Calculated properties

Crystal  Space group  System  Method  Remark  Result
2H-MoS2  P6_3/mmc  W_Mo defect  HSE06  shallow levels aren't counted  charge state stable across the entire band gap 0 e
CaGa2As2  R-3m  Si_As defect  r2SCAN with HSE06 band edges  -  (-/0) level relative to the valence band maximum 0.01 eV; (-/0) level's depth below the conduction band minimum 0.39 eV
Zr(AsO4)F  C2/m  (0 1 0) facet, O-terminated, with ZrAsO2F beneath, from the bulk band edges  HSE06  -  electron affinity (EA) 3.59 eV
La10Se19  P42/n  Cl on Se's site, site 2a at 0.25 0.25 0.25  r2SCAN+rVV10 with HSE06 band edges  -  (0/+) level relative to the valence band maximum 1.04 eV; (0/+) level's depth below the conduction band minimum 0.01 eV
As2O5  P2_12_12_1  Cl_O defect, 4a site (0.21, 0.22, 0.25), in equilibrium with the host's decomposition products  r2SCAN with HSE06 band edges  -  ΔE_f(q = +1) with the Fermi energy at the VBM 0.00 eV; ΔE_f(q = -1) with the Fermi energy at the VBM 6.43 eV
W2Rh3Zn  P4/mmm  (0 0 1) facet, Zn-terminated, with Rh beneath  r2SCAN  -  work function φ 3.72 eV
LaAlO3  R-3c  Sb migration by the interstitial mechanism, rhombohedral, charge +1  r2SCAN  r2SCAN's barrier changed by -0.58 eV from the smaller supercell to the larger, so it may not be converged in the cell's size; The lowest form's or the saddle's largest moves, in the smaller cell and then in HSE06, add up to over 0.8 Å, so HSE06's value is less sure  3D migration barrier 1.79 eV
stannite-type CuZn2InSe4  -  Al_Zn defect, optimal growth conditions for forming the defect  r2SCAN with HSE06 band edges  -  formation energy with the Fermi level at midgap 0.09 eV